First-principles data

I-precovered Ru(0001) (5.9 I per nm²) with adsorbed CF (1.02 nm² surface supercell) was studied in rev-vdW-DF2, where its sum of net atomic Bader charges over the adsorbate equals -0.54 e, its Δφ on adsorption equals 0.12 eV and its highest adsorbate normal-mode frequency (harmonic approximation) equals 1035 cm-1. CHCHCH on θ-CuAl2(101), Al/Cu termination was studied in rev-vdW-DF2 (remark: the surface itself rearranges), where its sum of net atomic Bader charges over the adsorbate equals -1.93 e, its adsorption-induced work function change at a coverage of one adsorbate per 1.41 nm² equals -0.20 eV and its highest adsorbate normal-mode frequency (harmonic approximation) equals 2991 cm-1.